Simulation summary

crystal	space group	system	method	remark	k_stretch(Ni–B) for the 4 nearest B atoms [eV/Å²]	k_stretch(Ni–N) for the 6 nearest N atoms [eV/Å²]
BN	No. 216	Ni interstitial, charge state +2, 2 unpaired electrons	PBEsol	rough, as a distortion around the defect is nearly unstable	20.0	13.2